Crystal  Symmetry  Case  Method  Result
TiMoN  P3m1  -  DFT (r2SCAN)  mean density of states in a window of roughly ±0.2 eV centred on E_F 0.376 states/eV per atom; average Fermi velocity 5.217 10⁵ m/s
Hf₃Ti₃N₄  R32  external pressure of 4 GPa  PET-OMat-S (machine-learned potential)  average volume per atom 12.4 Å^3/atom
rock-salt AlAs  Fm-3m  -  DFT-PBEsol  mean density of states in a window of roughly ±0.2 eV centred on E_F 0.419 states/eV per atom; average Fermi velocity 7.434 10⁵ m/s
W3MoO12  Pmm2  +1.5% biaxial strain in the (100) plane, other dimensions held  HSE06@PBE  calculated direct band gap 1.978 eV